{"formula": "NpPtSrO6", "sg": "P-31c", "xc": "r2SCAN shifted to the HSE06 gap", "n⊥c (λ = 589 nm)": 2.41, "refractive index n in the crystallographic c direction at λ = 589 nm": 2.10}
{"formula": "MoCa2Li3O6", "sg": "C2/m", "xc": "r2SCAN+U shifted to the HSE06 gap", "refractive index n for 589 nm light polarised at 27° to the c axis": 2.02, "real part of the refractive index at 589 nm with the electric field 50° off the b axis": 2.05, "real part of the refractive index at 589 nm with the electric field 46° off the b axis": 2.09}
{"formula": "RhSe6Cl3", "sg": "R-3c", "xc": "r2SCAN+rVV10 shifted to the HSE06 gap", "n⊥c (λ = 589 nm)": 3.42, "refractive index n in the crystallographic c direction at λ = 589 nm": 3.68}
{"formula": "PaPtNaSe3", "sg": "Cmcm", "xc": "r2SCAN shifted to the HSE06 gap", "refractive index for 589 nm light polarised parallel to the a-axis": 3.39, "n (E ∥ b, λ = 589 nm)": 3.15, "refractive index n in the crystallographic c direction at λ = 589 nm": 4.95}
{"formula": "Y3NCl6", "sg": "P-1", "xc": "r2SCAN shifted to the HSE06 gap", "refractive index n for 589 nm light polarised at 49° to the c axis": 1.94, "refractive index n for 589 nm light polarised at 54° to the c axis": 1.97, "real part of the refractive index at 589 nm with the electric field 34° off the b axis": 1.97}
{"formula": "FrPbBi", "sg": "Imm2", "xc": "r2SCAN+rVV10 shifted to the HSE06 gap", "refractive index for 589 nm light polarised parallel to the a-axis": 5.62, "n (E ∥ b, λ = 589 nm)": 3.90, "refractive index n in the crystallographic c direction at λ = 589 nm": 4.78}
{"formula": "Ga2H3P3O9", "sg": "P63/m", "xc": "r2SCAN shifted to the HSE06 gap", "n⊥c (λ = 589 nm)": 1.62, "refractive index n in the crystallographic c direction at λ = 589 nm": 1.64}
{"formula": "Y3Si5ON9", "sg": "Pbcm", "xc": "r2SCAN shifted to the HSE06 gap", "refractive index for 589 nm light polarised parallel to the a-axis": 2.12, "n (E ∥ b, λ = 589 nm)": 2.16, "refractive index n in the crystallographic c direction at λ = 589 nm": 2.14}
{"formula": "NiTeO4", "sg": "P21/c", "xc": "r2SCAN+U shifted to the HSE06 gap", "refractive index n for 589 nm light polarised at 20° to the c axis": 2.09, "n (E ∥ b, λ = 589 nm)": 2.12, "RI at 589 nm (vibration direction 43° from a)": 2.20}
{"formula": "ordered Zr0.5Ti0.5PdSn", "sg": "Pm", "xc": "r2SCAN shifted to the HSE06 gap", "refractive index n for 589 nm light polarised at 12° to the c axis": 4.93, "n (E ∥ b, λ = 589 nm)": 5.10, "RI at 589 nm (vibration direction 31° from a)": 4.99}
{"formula": "InOF", "sg": "Fddd", "xc": "r2SCAN shifted to the HSE06 gap", "refractive index for 589 nm light polarised parallel to the a-axis": 1.82, "n (E ∥ b, λ = 589 nm)": 1.85, "refractive index n in the crystallographic c direction at λ = 589 nm": 1.84}
{"formula": "SrMn(BO3)2", "sg": "R-3", "xc": "r2SCAN+U shifted to the HSE06 gap", "n⊥c (λ = 589 nm)": 2.16, "refractive index n in the crystallographic c direction at λ = 589 nm": 1.92}